Calculated properties

RPBE ΔSCF on r2SCAN+rVV10 geometries predicts that a C atom (in C8H24N4Ta; bonded to 3 H and N; C-N 1.46 Å) of reacted Ta(NMe2)5 (split into C8H24N4Ta (on W) and C2H6N (on W)) on clean W(110) surface (adsorbed at a surface density of 0.88 × 10¹⁴ per cm²) (remark: not checked against measurements; other products may be lower) has a C 1s XPS chemical shift vs. C bonded to 3 H and N in gas-phase Ta[N(CH3)2]5 (adsorbate-free surface work function added) of -0.40 eV.
HSE06 (relaxed in HSE06) predicts that interstitial oxygen in amorphous indium gallium zinc oxide (In:Ga:Zn = 5:1:3) (site hosting a peroxo group at defect charge 0, one O neighboring Zn at 2.03 Å and In at 2.18 and 2.65 Å, its partner In at 2.10 and 2.16 Å, Fermi level at the bottom of the conduction band, with respect to 1/2 O2) (remark: a learned potential made the glass; not checked against measurements, and a related check on crystals missed; one site in one model) has a defect formation energy E^f[X^q] for q = -1 of 0.58 eV and a defect formation energy E^f[X^q] for q = -2 of -0.40 eV.